| compound | case | method | remark | result |
|---|---|---|---|---|
| interstitial H near the interfaces of the HfO2/SiO2 stack on Si(001) | defect 1.4 Å deep in amorphous SiO2 from its interface (no. 1) with the top surface of (001)-oriented Si, bonding to 2 Si at net charge +1 and 1 Si at -1 | HSE06 hybrid DFT | one site in one model; its rebonding leaves an atom further out short of a bond; its depth differs with its charge; this method missed its lab check; includes rebonding | energy level above the valence band of silicon for a vertical change of charge state from 0 to +1 0.14 eV; Franck-Condon shift in the final state of the 0 → +1 charge transition 0.45 eV; mass-weighted distortion ΔQ (+1/0) 9.2 amu^½ Å |
| interstitial Si near the interface of Si4O5N2 on Si(001) | 0.3 Å past interface 1 into the amorphous Si4O5N2, for q = +2 bound to 1 N + 3 Si, for q = -2 bound to 1 O + 2 Si | HSE06 hybrid DFT | one site in one model; one charge is only metastable; includes a wider rearrangement of the stack; the defect moves or rebonds away from this site; not converged with the cell's size; this method missed its lab check; includes rebonding | energy level above the valence band of silicon for a vertical change of charge state from +1 to 0 1.07 eV; Franck-Condon shift in the final state of the +1 → 0 charge transition 2.22 eV; mass-weighted distortion ΔQ (+1/0) 24.5 amu^½ Å |